Computed values

| formula | space group | case | method | remark | CO adsorption energy (RPBE) [eV] |
|---|---|---|---|---|---|
| Ti2CdN | P-3m1 | (0001) surface, slab: large | RPBE | - | 0.12 |
| tetragonal GeLaOPd | P4/nmm | (001) face, slab: large | RPBE | - | -0.52 |
| (001) PbPr3Mn4O12 surface | Pm | - | RPBE | - | -0.04 |
| hexagonal CInNbTa | P6<sub>3</sub>/mmc | (0001) face, slab: large | RPBE | - | -0.01 |
| monoclinic Al<sub>2</sub>In<sub>2</sub>Pd<sub>7</sub>Pt | Pm | - | RPBE | −0.97 eV on another face | -1.25 |